According to rev-vdW-DF2, Au4As4Se3S (P1, #1) (remark: doubtful: the cell and its end members may not have kept one structure) has an alloy formation enthalpy from the Pca21 parent compounds AuAsS and AuAsSe of -0.116 meV per atom.